Computed values

loss of NC₄H₈ from GaCl₂(NC₄H₈) to give GaCl₂ in the gas phase, ligand: pyrrolidino
functional: ωB97M-V//ωB97X-D3(BJ)
remark: not checked against measurements
bond dissociation energy at 0 K: 3.07 eV